Computed values

## tetragonal TaAs (space group I4_1md), +0.5% uniaxial strain parallel to [001]
SevenNet-0+D3(BJ) (machine-learned potential) results
volume: 17.1 Å3/atom